First-principles data

Compound	Symmetry	Case	Method	Remark	Result
PbIBr	Pnma, no. 62	Pb_i	r2SCAN+rVV10 with HSE06 band edges	further charges may be stable	full width at half maximum of the emission band at 300 K for hole capture at charge 0 0.36 eV
chalcopyrite CuBSe2	-	Mg_Cu	r2SCAN with HSE06 band edges	-	full width at half maximum of the emission band at 300 K for hole capture at charge 0 0.40 eV
beta-B2O3	Cmc21	C on O's site, site 8b at 0.21 0.13 0.35	r2SCAN with HSE06 band edges	further charges may be stable	full width at half maximum of the emission band at 300 K for hole capture at charge -2 0.98 eV
zinc beryllium selenide Zn3BeSe4	I-42m, no. 121	V_Zn, 2a (0, 0, 0)	r2SCAN with HSE06 band edges	-	emission bandwidth at 300 K for electron capture by a center of charge -1 0.34 eV
BaB2Se4	Cccm, no. 66	Se_i	r2SCAN+rVV10 with HSE06 band edges	-	emission bandwidth at 300 K for electron capture by a center of charge +2 0.44 eV
orthorhombic carnegieite NaAlSiO4	-	Al_Na, 4a (0.02, 0.05, 0)	r2SCAN with HSE06 band edges	further charges may be stable	full width at half maximum of the emission band at 300 K for hole capture at charge +1 0.94 eV
Ge2SiS4	P21/c, no. 14	Ge_Si	r2SCAN+rVV10 with HSE06 band edges	-	full width at half maximum of the emission band at 300 K for hole capture at charge -2 0.44 eV
barium bismuth oxide BaBi2O6	P-31m, no. 162	Co_Bi	r2SCAN with HSE06 band edges	further charges may be stable	emission bandwidth at 300 K for electron capture by a center of charge +1 0.48 eV
beta-Si3N4	-	Ag_i	HSE06 hybrid DFT	-	full width at half maximum of the emission band at 300 K for hole capture at charge 0 0.63 eV
HfOS	P213, no. 198	Al_Hf	r2SCAN with HSE06 band edges	further charges may be stable	emission bandwidth at 300 K for electron capture by a center of charge 0 0.52 eV
pre-perovskite PbTiO3	I4/m, no. 87	Ti_Pb	r2SCAN with HSE06 band edges	further charges may be stable	full width at half maximum of the emission band at 300 K for hole capture at charge +1 0.66 eV
nowackiite (Cu6Zn3As4S12)	-	Mg_Cu, Wyckoff 9b, (x, y, z) = (0.04, 0.59, 0)	r2SCAN with HSE06 band edges	further charges may be stable	full width at half maximum of the emission band at 300 K for hole capture at charge -1 0.29 eV
chalcostibite CuSbS2	Pnma, no. 62	Co_Cu	r2SCAN+rVV10 with HSE06 band edges	-	full width at half maximum of the emission band at 300 K for hole capture at charge 0 0.25 eV
C4H7ClN2Na2O4S	Imma, no. 74	V_N	r2SCAN+rVV10 with HSE06 band edges	-	emission bandwidth at 300 K for electron capture by a center of charge +1 0.77 eV
tetragonal CaWO4	-	La_Ca	r2SCAN with HSE06 band edges	further charges may be stable	full width at half maximum of the emission band at 300 K for hole capture at charge 0 0.71 eV
zinc-blende CdS	F-43m	Cd vacancy	r2SCAN with HSE06 band edges	further charges may be stable	emission bandwidth at 300 K for electron capture by a center of charge -1 0.40 eV
monoclinic RbTaO3	C2/m, no. 12	vanadium-for-Ta substitution, Wyckoff 4i, at 0.26 0 0.7 in direct coordinates	r2SCAN with HSE06 band edges	further charges may be stable	full width at half maximum of the emission band at 300 K for hole capture at charge -1 0.70 eV
CdZn3Te4	P-43m	Co on Zn's site	r2SCAN+rVV10 with HSE06 band edges	-	full width at half maximum of the emission band at 300 K for hole capture at charge -1 0.22 eV
fluorite CaF2	-	S_F	HSE06 hybrid DFT	further charges may be stable	full width at half maximum of the emission band at 300 K for hole capture at charge -1 0.72 eV
BaSr2GaO4F	I4/mcm, no. 140	V_Ga	r2SCAN with HSE06 band edges	-	emission bandwidth at 300 K for electron capture by a center of charge -2 0.63 eV
alpha-Mg2V2O7	-	H_i	r2SCAN with HSE06 band edges	-	full width at half maximum of the emission band at 300 K for hole capture at charge 0 0.68 eV
InSb2S4Cl	C2/m	S vacancy, site 4i at 0.04 0 0.22	r2SCAN+rVV10 with HSE06 band edges	further charges may be stable	full width at half maximum of the emission band at 300 K for hole capture at charge -2 0.41 eV
Si2ON2	Cmc21	B on N's site	HSE06 hybrid DFT	further charges may be stable	emission bandwidth at 300 K for electron capture by a center of charge 0 0.73 eV
titanium tin oxide TiSn7O16	Immm, no. 71	Nb_Ti	r2SCAN with HSE06 band edges	further charges may be stable	full width at half maximum of the emission band at 300 K for hole capture at charge 0 0.60 eV